{"compound": "Li2SbO(PO4)", "space_group": "P4/ncc", "method": "HSE06", "calculated energy band gap [eV]": 5.1}
{"compound": "Si10N13", "space_group": "P-6", "method": "HSE06", "calculated energy band gap [eV]": 5.3, "expt.": "SiN1.3 (alloy, amorphous): optical gap = 4.65 eV (film, LPCVD at 830 C, as-deposited, ellipsometry)"}